Computed values

| formula | space group | system | functional | theoretical energy gap [eV] | observed |
|---|---|---|---|---|---|
| Pb₂HgSn₃Se₆ | C2/m | - | HSE | 0.54 | - |
| NbNiGe | P4/nmm | - | optB86b-vdW | 0.00 | - |
| rock salt GaN | Fm3̄m | (110) biaxial strain, ε∥ = +4.5%, ε⊥ = 0 | HISS | 1.71 | unstrained GaN (2H, P63mc): band gap = 3.39 eV (300 K) |
| Bi2Te3-type In2Te3 | R-3m | +4.5% uniaxial strain along [11-20] | M06-SX | 0.00 | unstrained In2Te3 (F-43m): band gap = 1.0 eV (298 K) |
| In₂AlGaO₄ | C2 | - | HSE | 0.00 | - |
| cotunnite-type ZrO₂ | Pnma | - | SOGGA11-X | 6.61 | ZrO2 (phase not stated): band gap = 5.8 eV |
| Ga₃NAs₂ | P3m1 | +1.2% biaxial strain parallel to (101̄0) | HSE | 0.00 | - |
| Ta7Ir | Pm-3 | - | HSE | 0.00 | - |